formula & symmetry & case & theory & surface energy γ [J/m^2] \\
\hline
KRbSe$_{5}$(010) surface & Cm & 16.8 Å slab & r2SCAN+D3(BJ) & 0.38 \\
Ag$_{4}$Au$_{3}$(010) surface & Immm & 6.1 Å slab & GGA-PBEsol & 1.19 \\
HfP$_{2}$Y(11-20) surface & R-3m & 7.6 Å slab & r²SCAN & 1.61 \\
Ge$_{2}$PtTi$_{6}$(10-10) surface & P-62m & 6.2 Å slab & GGA-PBEsol & 2.30 \\
RuAl2 & Fddd & (001) surface, 8.8 Å film & PET-OMat-S+D3(BJ) (machine-learned potential) & 2.21 \\
InLaPo$_{2}$(010) surface & Amm2 & 8.9 Å slab & vdW-DF & 0.50 \\
AcMgO$_{6}$Re(11-20) surface & P312 & 7.9 Å slab & r²SCAN & 0.99 \\
BaCaSi(100) surface & Pnma & 16.9 Å slab & MACE-MPA-0 (machine-learned potential) & 0.67 \\